[DFT (r2SCAN)] WAs2 (space group P-6m2): crystal density = 9.633 g/cm3, avg. NN distance rNN = 2.464 Å, unit-cell parameter a = 3.486 Å, lattice parameter c = 5.466 Å, avg. NN distance at the W site (6 neighbors) = 2.519 Å
[DFT (r2SCAN)] Nb2Mo (space group Cmcm): crystal density = 9.110 g/cm3, avg. NN distance rNN = 2.747 Å, unit-cell parameter a = 3.233 Å, lattice constant b = 13.74 Å, lattice parameter c = 4.624 Å, avg. NN distance at the Nb site (14 neighbors) = 3.003 Å
[DFT (r2SCAN)] ordered Mg0.5Cd0.5As2 (space group F222), superlattice with 1/1 periodicity: crystal density = 4.871 g/cm3, avg. NN distance rNN = 2.528 Å, unit-cell parameter a = 4.657 Å, lattice constant b = 11.22 Å, lattice parameter c = 11.38 Å, average distance d_avg from Cd to the 4 nearest atoms = 2.716 Å
[DFT (r2SCAN)] In3Al2Sb3As2 (space group R3m): crystal density = 5.037 g/cm3, avg. NN distance rNN = 2.639 Å, unit-cell parameter a = 4.395 Å, lattice parameter c = 54.02 Å, avg. NN distance at the Sb site (4 neighbors) = 2.745 Å